Computed values

transition-state theory on ωB97M-V//r²SCAN+rVV10 predicts that the reaction C7H18NO3Si* + H* → C7H19NO3Si at a full inhibitor layer of (3-aminopropyl)triethoxysilane (bound by APTES + H* → SiC7H18NO2* + C2H6O; 0.9 per nm²) on amorphous Al2O3 with 7.2 OH per nm² (1.11 nm² cell) (remark: r2SCAN+rVV10 missed its lab check on layers' densities and losses; one patch of a glass that a learned potential made; the slab has a lower form) has an Arrhenius activation energy for the forward reaction (250 °C) of 0.79 eV, a base-10 logarithm of the forward rate constant in s⁻¹ at 250 °C of 5.5, a log10 of the rate constant of the reverse reaction in s⁻¹ at 250 °C of 10.9, a −kB d ln k_des/d(1/T) of the gaseous product at 250 °C of 1.94 eV and a lg(k_des/s⁻¹) for gaseous product desorption, T = 250 °C of 1.0.
transition-state theory on r²SCAN+rVV10 predicts that the reaction C5H14NSi* → CH2* + C4H12NSi* at a full inhibitor layer of (dimethylamino)trimethylsilane (bound by SiMe3(NMe2) → SiC5H14N* + ½ H2; 2.0 per nm²) on clean Cu(100) surface (1.01 nm² cell) (remark: this method missed its lab check on layers' densities and losses; an unconfirmed saddle; with estimated vibrations) has an Arrhenius activation energy for the forward reaction (250 °C) of 1.02 eV, a forward log10 A (A in s⁻¹, 250 °C) of 13.5, a base-10 logarithm of the forward rate constant in s⁻¹ at 250 °C of 3.7 and a log10 of the gross forward rate per site in s⁻¹ at 250 °C, not corrected for the reverse reaction of 3.7.
transition-state theory on r²SCAN+rVV10 gives the reaction C5H14NSi* → CH2* + C4H12NSi* at a full inhibitor layer of (dimethylamino)trimethylsilane (bound by SiMe3(NMe2) → SiC5H14N* + ½ H2; 2.0 per nm²) on bare Mo(110) (1.54 nm² cell) (remark: this method missed its lab check on layers' densities and losses; with estimated vibrations) an Arrhenius activation energy for the forward reaction (250 °C) of 0.26 eV, a forward log10 A (A in s⁻¹, 250 °C) of 12.5, a base-10 logarithm of the forward rate constant in s⁻¹ at 250 °C of 10.1 and a log10 of the gross forward rate per site in s⁻¹ at 250 °C, not corrected for the reverse reaction of 10.1.
transition-state theory on optB88-vdW//r²SCAN+rVV10 predicts that the reaction C4H9S* → C4H9* + S* at a full inhibitor layer of butanethiol (bound by BuSH → C4H9S* + ½ H2; 6.1 per nm²) on clean W(110) surface (1.48 nm² cell) (remark: r2SCAN+rVV10 missed its lab check on layers' densities and losses; with estimated vibrations) has an Arrhenius activation energy for the forward reaction (250 °C) of 0.45 eV, a base-10 logarithm of the forward rate constant in s⁻¹ at 250 °C of 8.7 and a log10 of the gross forward rate per site in s⁻¹ at 250 °C, not corrected for the reverse reaction of 8.7.
transition-state theory on rev-vdW-DF2//r²SCAN+rVV10 predicts that the reaction C4H9S* → C4H9* + S* at a full inhibitor layer of butanethiol (bound by BuSH → C4H9S* + H*; 5.1 per nm²) on bare (001) face of TiSi2 in the C54 structure (Strukturbericht notation) (1.57 nm² cell) (remark: r2SCAN+rVV10 missed its lab check on layers' densities and losses; the slab has a lower form; with estimated vibrations) has an Arrhenius activation energy for the forward reaction (250 °C) of 0.96 eV, a base-10 logarithm of the forward rate constant in s⁻¹ at 250 °C of 4.4 and a log10 of the gross forward rate per site in s⁻¹ at 250 °C, not corrected for the reverse reaction of 4.4.
transition-state theory on r²SCAN+rVV10 predicts that the reaction C3H8ClSi* → CH2* + C2H6ClSi* at a full inhibitor layer of chlorotrimethylsilane (bound by SiMe3Cl → SiC3H8Cl* + ½ H2; 2.5 per nm²) on bare Ru(0001) (1.57 nm² cell) (remark: this method missed its lab check on layers' densities and losses; some of the layer's molecules broke further as it was packed; with estimated vibrations) has an Arrhenius activation energy for the forward reaction (250 °C) of 0.02 eV, a forward log10 A (A in s⁻¹, 250 °C) of 12.3, a base-10 logarithm of the forward rate constant in s⁻¹ at 250 °C of 12.1 and a log10 of the gross forward rate per site in s⁻¹ at 250 °C, not corrected for the reverse reaction of 12.1.
transition-state theory on rev-vdW-DF2//r²SCAN+rVV10 predicts that the reaction C7H8N* + H* → toluidine at a full inhibitor layer of p-toluidine (bound by toluidine + OH* → C7H8N* + H2O; 4.2 per nm²) on amorphous HfO2 film surface with an areal OH density of 6.7/nm² (1.19 nm² cell) (remark: r2SCAN+rVV10 missed its lab check on layers' densities and losses; one patch of a glass that a learned potential made) has an Arrhenius activation energy for the forward reaction (250 °C) of 0.51 eV, a base-10 logarithm of the forward rate constant in s⁻¹ at 250 °C of 8.1, a log10 of the rate constant of the reverse reaction in s⁻¹ at 250 °C of 11.1, a −kB d ln k_des/d(1/T) of the gaseous product at 250 °C of 0.88 eV and a lg(k_des/s⁻¹) for gaseous product desorption, T = 250 °C of 10.5.
transition-state theory on optB88-vdW//r²SCAN+rVV10 gives the reaction 2 C8H17S* → C16H34S* + S* at a full inhibitor layer of 1-octanethiol (bound by OctSH → C8H17S* + ½ H2; 5.6 per nm²) on clean TiN(100) surface (1.78 nm² cell) (remark: r2SCAN+rVV10 missed its lab check on layers' densities and losses; a higher saddle may lie on the way; with estimated vibrations) an Arrhenius activation energy for the forward reaction (250 °C) of 1.74 eV, a base-10 logarithm of the forward rate constant in s⁻¹ at 250 °C of -3.2 and a log10 of the gross forward rate per site in s⁻¹ at 250 °C, not corrected for the reverse reaction of -3.2.